| compound | symmetry | case | theory | remark | result |
|---|---|---|---|---|---|
| scandium trialuminide | #221 | C at a vacancy trap on the Al sublattice, C coordination: 3 Al + 2 Sc, vacancy E$_{f}$ included, reference states: C (diamond) and pure Al | r2SCAN+rVV10 on rescaled r2SCAN geometries | not checked against measurements | solution energy (without zero-point energy) 2.45 eV |
| exit-channel complex of the gas-phase HfF$_{4}$ + SiH$_{2}$Cl$_{2}$ → Hf(SiHCl$_{2}$)F$_{3}$ + HF silylation | - | spin-zero state | ωB97X-D3(BJ) | - | H-F distance (bond that the reaction forms) 0.98 Å; H-F Mayer bond order (bond that the reaction forms) 0.78 |
| amorphous Al2O3 with 7.2 OH per nm² | - | isopropoxodimethylaluminium adsorbed on a full inhibitor layer of aniline (bound by aniline + OH* → C6H6N* + H2O; 4.5 per nm²), less one molecule per cell,, 1.11 nm² cell | transition-state theory on optB88-vdW//r2SCAN+rVV10 | not checked against measurements; one patch of a glass that a learned potential made; the slab has a lower form; with estimated vibrations | log10 of the rate constant of molecular desorption in s⁻¹ (150 °C) 10.4; log10 of the rate constant of molecular desorption in s⁻¹ (250 °C) 12.8 |
| fcc Ir(111) with a N coverage of 7.8 atoms/nm², randomly deposited and annealed | - | mean over 2 configurations, 102 Å² surface unit cell | LAK + Boltzmann transport | the same calculation in r2SCAN missed its lab check | diffuseness 1 - p of electron scattering (share of drift momentum lost, 0 if specular) 0.842; added resistivity times thickness per surface of a thick film 4.98 μΩ cm nm |
| InGaZnO$_{4}$ quenched into the amorphous state at 270 K ps⁻¹ | - | Ga atom (neighbours O at 1.82, 1.83, 1.83 and 1.90 Å; nearest metal Zn at 2.97 Å; 4.44 Å from the defect) at an O vacancy (charge +1; the missing O was bonded to 1 In and 3 Zn; nearest metals In at 1.6 Å, Zn at 1.9 Å, Zn at 2.3 Å, Zn at 2.4 Å and Ga at 3.6 Å) | HSE06 on r2SCAN geometries | not checked against measurements; a learned potential made the glass; this method's Ga and In couplings were 30 to 70% too small in two measured radicals; the isotropic part lacks core polarization; this form is never the stable one in HSE06 | isotropic ⁶⁹Ga hyperfine coupling 68.2 MHz; principal ⁶⁹Ga hyperfine value (smallest in size) 63.1 MHz; principal ⁶⁹Ga hyperfine value (middle in size) 63.2 MHz; principal ⁶⁹Ga hyperfine value (largest in size) 78.4 MHz |
| monoclinic HfO2 | P21/c | interstitial Ni, charge +3, spin 1/2, about C1 symmetry, nucleus: Ni with 4 O at 1.83 Å and 2 Hf at 2.56 to 2.61 Å, part of the defect and with the most spin | hybrid DFT (HSE06) | transition-metal guests' couplings missed their lab check; the orbital term is left out, and may be large | axial ⁶¹Ni hyperfine coupling b (A∥ = a + 2b) -67.6 MHz |
| aqueous-phase B–O bond scission by HF + H$_{3}$O⁺ in the B$_{2}$O$_{3}$ model cluster B(OH)$_{2}$-OB(OH)$_{2}$ | - | extra explicit H2O: 3, etchant: 1 mol/L, preassociated, mechanism: associative | LC-ωPBE-D3(BJ)/SMD//B3LYP-D4 | this method missed its lab check; the change with temperature is unreliable | log10 of the Eyring rate per bond in s⁻¹ (80 °C, 1 mol/L of preassociated etchant) 3.1 |
| β-Si3N4(0001) with 6.0 NH2 and 6.0 NH per nm² | - | C atom (in CH2O; bonded to 2 H and O, and to N of the surface) of reacted HCHO (turned into CH4NO (with NH2 from the slab, on Si)), coverage 0.67 per nm² | HSE06 ΔSCF on r2SCAN+rVV10 geometries | its lab check passed, but had no case like this; other products may be lower | core-level C 1s binding energy (from the vacuum level of the adsorbate-free surface, calibrated to one measured line) 291.44 eV |
| the third intermediate in the aqueous cleavage of the Si-Ge bond of Si(GeH3)2F-GeH3 (a cluster model of SiGe) by F⁻ | - | 3 further explicit waters, etchant at 1 mol/L, associative path; at this point: with the bond broken and a new group on the center | ωB97M-V/SMD//B3LYP-D4 | - | intrinsic atomic orbital charge on the central Si 1.23 e; intrinsic atomic orbital charge on the leaving Ge -0.39 e; Si-O Wiberg bond order (new bond) 0.31 |
| a-In–Ga–Zn–O with cation ratio In:Ga:Zn = 1:3:6 | - | Ga atom (neighbours O at 1.80, 1.82, 1.85 and 2.01 Å; nearest metal Zn at 2.87 Å; 2.4 Å from the defect) at interstitial H (charge +1; as a hydroxyl; nearest metals Ga at 2.4 Å, In at 2.6 Å, In at 2.6 Å, Zn at 2.7 Å and Zn at 2.9 Å) | LAK on r2SCAN geometries | such values missed their lab check; a learned potential made the glass | quadrupole coupling C_Q of ⁷¹Ga 29.8 MHz; field-gradient asymmetry η 0.27 |
| bare Cu(111) | - | intact adsorbed InMe3, coverage 1.14 per nm² | r2SCAN on r2SCAN+rVV10 geometries | at best metastable, as a reacted form is lower | work function with the adsorbate 4.72 eV |
| CH$_{3}$C(CH$_{2}$)NC(CH$_{3}$)NC(CH$_{3}$)CH$_{3}$_ad → CH$_{3}$C(CH$_{2}$)NC(CH$_{3}$)NC(CH$_{2}$)CH$_{3}$_ad + H_ad on δ-Ni$_{2}$Si (100) (Ni-terminated, axes b < a < c) | - | - | r2SCAN+rVV10//rev-vdW-DF2 | the same calculation in rev-vdW-DF2 missed its lab check | activation barrier from the adsorbed reactant 0.33 eV; energy of the transition state relative to the gas-phase reactant -3.02 eV |
| diamond cubic silicon | #227 | antimony substitutional neighboring a carbon substitutional (Sb$_\text{Si}$–C$_\text{Si}$), charge 0, spin 1/2, about C3v symmetry, nucleus: Si with 4 Si at 2.35 to 2.37 Å, 3.49 Å from the atom with the most spin, mean of 3 alike | PBEsol on HSE06 geometries | - | net spin on the atom (in its Voronoi cell) 0.015 electrons |
| clean GaAs(001)-c(4×4)β surface | - | reaction SiH4(g) → SiH3* + H* (dissociative adsorption) at the two atoms of one dimer (bare As and bare As), central member of a block of dimers, supercell area 1.28 nm² | HSE06-D3(BJ)//r2SCAN+rVV10 | not checked against measurements | adsorption energy before reaction (negative if bound) -0.38 eV |
| gaseous GeCl3(OtBu) | - | name: (tert-butoxy)trichlorogermane | PBE0-D3(BJ)//ωB97X-D3(BJ) | not checked against measurements; the ion is at best metastable | adiabatic ionization energy 9.51 eV |
| monoclinic As2Se3 | P21/c | Ge on As's site, on the 4e site with 3 Se neighbours at a mean 2.42 Å | r2SCAN+rVV10 with HSE06 band edges | a charge may not be stable; this method missed its lab check on levels | zero phonon line (electron capture at charge 0) 1.24 eV; relaxation energy (electron capture at charge 0) 0.49 eV; mean phonon energy (electron capture at charge 0) 18 meV; lower bound on the Huang Rhys factor (electron capture at charge 0) 26.9; classical barrier to nonradiative capture (electron capture at charge 0) 0.29 eV; emission width at 300 K (electron capture at charge 0) 0.38 eV |
| amorphous Ga-Zn oxide (Ga:Zn = 5:1) | - | O atom (bonded to 3 Ga; 2.55 Å from the defect) at an O vacancy holding one H (charge -1; as H on metal; the missing O was bonded to 3 Ga; nearest metals Ga at 1.6 Å, Ga at 1.8 Å, Ga at 2.1 Å, Ga at 3.4 Å and Ga at 3.4 Å) | HSE06 on r2SCAN geometries | such values missed their lab check; a learned potential made the glass; metals trap two of the electrons, and in HSE06 such forms are almost never as stable as charge +1 | quadrupole coupling C_Q of ¹⁷O 6.43 MHz |
| decomposition of adsorbed CH$_{3}$C to adsorbed CH$_{3}$ and adsorbed atomic carbon over the Si-terminated (011) surface of MnP-structured RhSi (lattice constants b < a < c) | - | - | harmonic transition-state theory on optB88-vdW//rev-vdW-DF2 | the same calculation in rev-vdW-DF2 missed its lab check on barriers | log10 of the forward rate constant in s⁻¹ (200 °C) -5.7; log10 of the forward rate constant in s⁻¹ (300 °C) -2.4; log10 of the forward rate constant in s⁻¹ (400 °C) 0.0; log10 of the backward rate constant in s⁻¹ (300 °C, per site at unit coverages) -2.3 |
| MeCp* layer on Rh(111) | - | in-plane cell area 1.01 nm² | r2SCAN+rVV10//rev-vdW-DF2 | not checked against measurements; the slab's lower magnetic state isn't used | mean formation energy per adsorbate (1.0 per nm², against CH4(g) and H2(g)) 4.50 eV; mean formation energy per adsorbate (2.0 per nm², against CH4(g) and H2(g)) 4.64 eV; mean formation energy per adsorbate (3.0 per nm², against CH4(g) and H2(g)) 4.97 eV |
| bare TiN(100) | - | reaction MoCl5 → MoCl4* + Cl* at a full inhibitor layer of benzenethiol (bound by PhSH → C6H5S* + ½ H2; 2.8 per nm²), less one molecule per cell,, 1.78 nm² cell | r2SCAN+rVV10 | an unconfirmed saddle; the inhibitors move aside, over an unknown barrier | reacting Mo-Cl distance at the transition state 3.57 Å; reacting Mo-Ti distance at the transition state 2.83 Å; reacting Cl-Ti distance at the transition state 2.41 Å |
| hcp Ru(11-20) roughened by a compact island of about half a monolayer of its own atoms | - | slab cell with in-plane area A = 80 Å^2 | DFT (r2SCAN) | not checked against measurements | fraction of reflected electrons that keep their in-plane wavevector 0.61; fraction of electrons reflected into another band 0.47 |
| zinc-blende aluminum arsenide | - | lead incorporated on the aluminum sublattice (Pb$_\text{Al}$) | DD-RSH-CAM | a lower state may be missing; a further charge may be stable; this method missed its lab check | highest stable charge 1 e; lowest stable charge -1 e |
| zinc-blende Si$_{0.5}$Ge$_{0.5}$ | #216 | hydrogen interstitial neighboring a vacant silicon site (H$_\text{i}$–Va$_\text{Si}$), an ordered alloy, charge -1, spin 1, about C3v symmetry, nucleus: Si with 4 Ge at 2.40 Å, 2.4 Å from the atom with the most spin, mean of 3 alike | DD-PBE0 on HSE06 geometries | the isotropic part lacks core polarization | isotropic ²⁹Si hyperfine coupling a -2.22 MHz; axial ²⁹Si hyperfine coupling b (A∥ = a + 2b) -1.02 MHz |
| 180° polarization domain wall on (31$\bar{4}$0) in wurtzite-structure LiI | - | IDB* structure, kink-kink separation 3.5 cells, kink-mediated wall motion using the existing kinks, ε$_{biax}$ = +3% (⊥ polar axis) | DFT (r2SCAN) | not checked against measurements | wall energy 18.2 mJ/m²; barrier for the whole wall to move one step 10.3 mJ/m²; change in polarization across the wall 39.3 μC/cm² |
| the gas-phase dissociation SnHCl2 → SnCl2 + H | - | - | CCSD(T)//ωB97X-D3(BJ) | not checked against measurements | bond dissociation energy at 0 K 1.00 eV |
| gas-phase ion-pair formation e⁻ + GaH3(thf) → GaH3⁻ + THF⁺ + e⁻ | - | thf: tetrahydrofuran | r2SCAN-D4//ωB97X-D3(BJ) | not checked against measurements | thermochemical threshold energy at 0 K 9.21 eV |
| NH adsorbed on Mo(111) | - | in-plane cell area 1.2 nm² | rev-vdW-DF2 | - | work function (0.8 per nm²) 4.11 eV; mean Bader charge per adsorbate (0.8 per nm²) -0.98 e; work function (3.3 per nm²) 3.67 eV; mean Bader charge per adsorbate (3.3 per nm²) -1.00 e; work function (5.8 per nm²) 3.24 eV; mean Bader charge per adsorbate (5.8 per nm²) -1.01 e |
| Ti on Hf's site in a stack of monoclinic HfO$_{2}$(001) between TiN(111) electrodes | - | 2.8 Å from the electrode's outer plane at interface 1, at a site bonded to 6 O, 6.3×10¹³ per cm² | LAK | one site in one model; only its sign was checked against measurements | shift of the electron barrier (positive if the effective work function rises) 0.14 eV |
| germanium-doped Hf$_{0.5}$Zr$_{0.5}$O$_{2}$ in the polar Pca2_1 phase, Ge on 9.38% of cation sites | - | σ = 0, single SQS configuration, Zr$_{15}$Hf$_{14}$Ge$_{3}$O$_{64}$ | DFT-PBEsol | not checked against measurements | lattice constant a 5.278 Å; lattice constant b 4.997 Å; lattice constant c 5.043 Å |
| the reaction AlClI3* → AlClI2* + I* on Al-terminated γ-TiAl(110) | - | - | harmonic transition-state theory on optB88-vdW//rev-vdW-DF2 | the same calculation in rev-vdW-DF2 missed its lab check on barriers; only an estimate, as no saddle converged | log10 of the backward rate constant in s⁻¹ (300 °C, per site at unit coverages) 6.1 |
| a free-standing (01-11) film of 6 cation layers cut from hexagonal (P-3m1) La2O3 | - | indexed on a 3.9 × 3.9 × 6.1 Å cell, in-plane lattice relaxed, with areas as cut, bare | HSE06 on r2SCAN+rVV10 geometries | not checked against measurements | surface energy (mean of both faces) 0.65 J/m²; energy relative to the bulk hexagonal (P-3m1) phase 185.6 meV per cation; magnitude of the difference between its faces' vacuum levels 0.00 eV |
| Sr-doped polar orthorhombic HfO$_{2}$ (Pca2₁) with Sr on 3.12% of cation sites and charge-compensating vacancies on 1.56% of O sites | - | epitaxial constraint: polar phase (001), biaxial strain +3%, orientation of lowest energy for this phase, 1 SQS, Hf$_{31}$SrO$_{63}$ | HSE06 on r2SCAN+rVV10 geometries | not checked against measurements | highest filled level relative to the polar Pca21 film's (aligned at the anions) -0.14 eV; lowest empty level relative to the polar Pca21 film's (aligned at the anions) 0.09 eV |